crystal, symmetry, system, functional, remark, result
InZr3, #194, -, HSE12s, -, computed E_gap 0.00 eV
FeNaO3, #167, -, HSE06, not the ground state, computed E_gap 0.46 eV
ZnLaYAl, F-43m, -, rev-vdW-DF2, -, V/N 25.3 Å3/atom
barium indate, #46, -1.2% [100] uniaxial strain, PBEsol, -, elastic strain energy 0.661 meV/atom; tension-positive uniaxial stress -1.047 GPa
AlAsSZn, #160, -, PBEsol, -, Debye temperature ΘD from the average sound velocity 368.8 K
Ag2GaS4Y, #82, -, PBEsol, doubtful, hole eff. mass (directional harmonic avg.) 1.810 m0
BaBi, #12, -, PBEsol, -, ρ_calc 7.130 g/cm^3; nearest-neighbor distance averaged over all atoms 3.282 Å; cell parameter a 12.76 Å; b lattice parameter 4.830 Å; unit cell dimension c 5.328 Å; conventional unit-cell parameter β 100.8 degrees
BAl4N2As3, I-4m2, -, HSE06, -, ΔEf -0.51 eV/atom